Computed values

crystal & system & method & remark & atomic s spin population ρ_s in the PAW sphere [electrons] & p component of the local spin magnetization in the PAW sphere [electrons] & n_d↑ − n_d↓ in the atom's PAW sphere [electrons] \\
\hline
low-density amorphous InGaZnO4 (5.24 g/cm³) & Ga atom (neighbours O at 1.82, 1.85 and 1.89 Å; nearest metal Zn at 2.71 Å; 1.74 Å from the defect) with the most spin in its sphere at an O vacancy (charge +1; the missing O was bonded to 1 In, 1 Ga and 1 Zn; nearest metals Ga at 1.7 Å, In at 2.2 Å, Zn at 3.0 Å, Zn at 3.4 Å and Zn at 3.8 Å) & HSE06 on r²SCAN geometries & a learned potential made the glass; this form is never the stable one in HSE06 & 0.093 & 0.113 & 0.006 \\